Calculated properties

## Si, Vac(Si)–Oᵢ pair, charge +1, spin 1/2, about C2v symmetry, nucleus: Si with 4 Si at 2.35 to 2.38 Å, 3.63 Å from the atom with the most spin, mean of 2 alike
PBEsol on HSE06 geometries results
remark: another electronic state than HSE06's; the isotropic part lacks core polarization
Fermi-contact hyperfine coupling a for silicon-29: -5.09 MHz
axial spin-dipolar term b of the ²⁹Si A-tensor (A∥ = a_iso + 2b): -1.53 MHz

## 3C-SiC (space group F4̄3m), Vac(Si)–Hᵢ pair, 3C polytype, charge -1, spin 1, about C3v symmetry, nucleus: Si with 4 C at 1.88 to 1.89 Å, 4.65 Å from the atom with the most spin, mean of 6 alike
hybrid DFT (HSE06) results
remark: the isotropic part lacks core polarization
Fermi-contact hyperfine coupling a for silicon-29: -1.42 MHz
axial spin-dipolar term b of the ²⁹Si A-tensor (A∥ = a_iso + 2b): -0.43 MHz